Calculated properties

- one carbon atom introduced into the amorphous Mo₂C structure, in one cell, at the most stable site, with nearby atoms Mo 1.99, Mo 2.02, Mo 2.10, Mo 2.13, Mo 2.16 Å away: DFT-r2SCAN (remark: a learned potential made the glass) lowest of the three C vibrational frequencies with host atoms fixed 502 cm-1, rigid-host ν_vib(C) for the middle of the three modes 656 cm-1, frequency of the highest of three localized C vibrations with the host held fixed 746 cm-1
- the transition state for diffusion of C into the ferromagnetic Ni(111) surface, 2.1 C atoms/nm², between its most stable site up to 2.15 Å deep and that 2.15 to 4.3 Å deep: rev-vdW-DF2 C vibrational frequency (lower of two transverse modes, frozen lattice) 822 cm-1, upper transverse-mode frequency of carbon in the rigid-lattice approximation 828 cm-1
- atomic carbon adsorbed on the aluminum-terminated (100) surface of NiAl, 1.5 C atoms/nm², most stable site: rev-vdW-DF2 lowest of the three vibrational frequencies of C (host atoms fixed) 399 cm-1, middle of three vibrational eigenfrequencies with only the C atom free to move 562 cm-1, frequency ν of the stiffest of the three localized C modes with the host held fixed 566 cm-1